DFT results

the reaction RuCl(CO)2* → Ru(CO)2* + Cl* on RuAl(110) | non-spin-polarized r²SCAN+rVV10//rev-vdW-DF2 in VASP (remark: the same calculation in rev-vdW-DF2 missed its lab check; these minima needn't be the lowest) | Ea (forward, from the last local minimum before the TS): 0.240 eV | Ea,rev from the local minimum directly following the TS: 0.496 eV
H-capped Si(110) (one H per first-layer Si) functionalized with 2.4 F per nm² by displacement of H, recoil ejection of F from the surface, 1.25 nm² slab at 0 K, outermost F launched along the outward normal, 1 bond to substrate Si | PBEsol on r²SCAN geometries (remark: the same calculation in r2SCAN missed its lab check on differences between elements' cohesive energies) | vertical dissociation energy for removing a neutral fluorine atom at fixed geometry: 6.16 eV
Cu at the symmetric Σ9 (221)[1-10] tilt GB in Mo (bcc), substituted for Mo, areal solute concentration 3.36 atoms/nm² | PBEsol + Landauer transport (remark: the same calculation in r2SCAN missed its lab check on pure metals' clean boundaries; may not be converged) | RA_doped − RA_clean: 0.093 fΩ m² | resistance-area product: 0.939 fΩ m² | mean electron reflection probability: 53.7 % | G/A (Landauer): 0.5723 ×10¹⁵ S/m²
a free-standing (100) film of 6 cation layers cut from β (C2/m) Ga2O3, indexed on a 12.2 × 3.0 × 5.8 Å cell, 2×1 cell, bare, doped with 2 N for O and 1 O vacancy per 35 Å² cell, dopants in the middle layers | r²SCAN on r²SCAN+rVV10 geometries (remark: not checked against measurements) | E_sol (NH₃ in, H₂O out): 2.276 eV per N | magnitude of the change in the vacuum-level step ΔE_vac due to doping: 1.27 eV